HSE06 on r2SCAN geometries predicts that a Zn atom (bonded to 4 O at 1.91 to 2.11 Å) in reduced-density amorphous InGaZnO4 (ρ = 4.75 g cm⁻³) (melt-quench model no. 7, without defects) (remark: such values missed their lab check; a learned potential made the glass) has a QCC C_Q for Zn-67 of 21.6 MHz.